{"formula": "a single Ag adatom on Ag(110)", "xc": "transition-state theory on PBEsol with r2SCAN+rVV10's prefactor", "remark": "the same calculation in r2SCAN+rVV10 missed its lab check on barriers", "rate per path of hopping in the easiest direction (25 °C) [s⁻¹]": 6.7e+06, "rate per path of hopping in the easiest direction (100 °C) [s⁻¹]": 8.1e+07, "rate per path of hopping in the easiest direction (250 °C) [s⁻¹]": 1.4e+09, "rate per path of hopping in the easiest direction (400 °C) [s⁻¹]": 6.8e+09}
{"formula": "wolfram (W)", "sg": "#223", "case": "migration of the silicon interstitial", "xc": "DFT-r2SCAN", "remark": "not checked against measurements", "solution energy at the highest saddle (against bulk Si) [eV]": 5.53}